First-principles data

compound & space group & theory & unit-cell edge length a [Å] & lattice constant c [Å] & density ρ [g/cm3] & average nearest-neighbour interatomic distance [Å] & d_min(Mn–first shell) [Å] & longest Mn–X distance (X = first-shell neighbor) [Å] \\
\hline
Al4FeMn3 & P4/mmm & DFT (PBEsol) & 2.830 & 12.20 & 5.585 & 2.497 & 2.538 & 3.123 \\